DFT results

Q: What does r2SCAN give for Pt3TcLa2Si4 (P-4m2)?
A: The volume is 18.1 Å³ per atom.

Task: estimate the r2SCAN+rVV10 result for C14H11Cl3N4O2 (P-1).
Answer: volume 10.6 Å³ per atom

Q: What does r2SCAN give for InPt5Mg2 (Pbam)?
A: The volume is 15.8 Å³ per atom.

Task: estimate the r2SCAN result for Au3Pd2Gd (Imm2).
Answer: volume 18.6 Å³ per atom

Task: estimate the r2SCAN result for ZnHf2C (R3m).
Answer: volume 16.4 Å³ per atom

Task: estimate the r2SCAN result for Pt2Sc3Si4 (C2/m).
Answer: volume 16.8 Å³ per atom

Task: estimate the r2SCAN+rVV10 result for InYTl2Br6 (R3).
Answer: volume 35.4 Å³ per atom

Q: What does r2SCAN+rVV10 give for In2Mg2SeS4 (P-3m1)?
A: The volume is 22.9 Å³ per atom.

Q: What does r2SCAN give for InZnIr2Co2Hf2 (P-4m2)?
A: The volume is 15.5 Å³ per atom.

Q: What does r2SCAN+U give for CeK2CsBr6 (P2_1/c)?
A: The volume is 41.5 Å³ per atom.

Q: What does r2SCAN give for V2Pd3Pt (Pmm2)?
A: The volume is 14.4 Å³ per atom.

Task: estimate the r2SCAN result for Sc2BiTl3S6 (C2/m).
Answer: volume 24.6 Å³ per atom

Task: estimate the r2SCAN result for Pb3Zr5Te (P6_3/mcm).
Answer: volume 23.3 Å³ per atom

Q: What does r2SCAN+rVV10 give for Bi3CmS6 (P21/m)?
A: The volume is 25.4 Å³ per atom.

Task: estimate the r2SCAN+U+rVV10 result for WTl3I2Br6 (P-1).
Answer: volume 35.4 Å³ per atom

Task: estimate the r2SCAN result for Al9Zn4La11 (Cmmm).
Answer: volume 26.2 Å³ per atom

Q: What does r2SCAN give for AlPd6Mo (P4/mmm)?
A: The volume is 14.7 Å³ per atom.

Task: estimate the r2SCAN result for potassium yttrium diphosphate (P2_1/c).
Answer: volume 15.6 Å³ per atom

Task: estimate the r2SCAN+U result for CeLi3Br6 (C2).
Answer: volume 27.9 Å³ per atom

Task: estimate the r2SCAN+rVV10 result for PaSrK2Te4 (P2/m).
Answer: volume 37.6 Å³ per atom

Task: estimate the r2SCAN result for CuZr2N (Cmcm).
Answer: volume 14.9 Å³ per atom

Task: estimate the r2SCAN result for Li2KSbS4 (I-42m).
Answer: volume 24.0 Å³ per atom

Task: estimate the r2SCAN+U result for NpCsI4 (C2/c).
Answer: volume 53.2 Å³ per atom

Task: estimate the r2SCAN+rVV10 result for HgTaI6 (C2/m).
Answer: volume 38.5 Å³ per atom

Q: What does r2SCAN+U give for VZrO4 (I4_1/a)?
A: The volume is 10.7 Å³ per atom.

Task: estimate the r2SCAN result for ZnZr4P (P4/mcc).
Answer: volume 19.2 Å³ per atom

Q: What does r2SCAN give for ZnCu2NiLa (Imm2)?
A: The volume is 16.9 Å³ per atom.

Task: estimate the r2SCAN+rVV10 result for barium hexafluoroantimonate (P-1).
Answer: volume 13.9 Å³ per atom

Q: What does r2SCAN+rVV10 give for Al5CuTe8 (P-42m)?
A: The volume is 30.1 Å³ per atom.

Q: What does r2SCAN give for Mo2PmTlO8 (P4/nnc)?
A: The volume is 15.6 Å³ per atom.

Task: estimate the r2SCAN+U+rVV10 result for NiTl2Br5 (I4mm).
Answer: volume 31.0 Å³ per atom

Q: What does r2SCAN give for Ga7Zn2Y3 (Cmmm)?
A: The volume is 19.1 Å³ per atom.